Calculated properties

## a-SiCN:H with 39 at.% H (modeled as Si36N22C28H54), reaction Si-C + HF → Si-F + H-C of one molecule with one Si-C bond, at one 1.91 Å bond picked as typical, with the attacked Si bonded to 1 N and 3 C, and the leaving C to 4 Si at angles of 99°, 102° and 108° to the bond
rev-vdW-DF2 on r2SCAN+rVV10 geometries results
remark: not checked against measurements; the glass is a bond-switching model
energy of the molecule beside the bond before it reacts (relative to the free gas and the empty glass): -0.36 eV